Zn₂CdMgO₄(100) surface in #119, film thickness 8.8 Å | DFT-HSE06 | electron affinity: 3.20 eV
pyrite-type RuS2 in Pa-3, (110) surface, 7.9 Å film | MS2 | electron affinity: 4.51 eV
bismuth niobate(110) surface in #36, film thickness 11.3 Å | DFT-PBEsol | electron affinity: 3.71 eV
InSiTe₃ in #162, two-dimensional crystal, N = 3 layers | PBEsol+D3 | electron affinity: 4.63 eV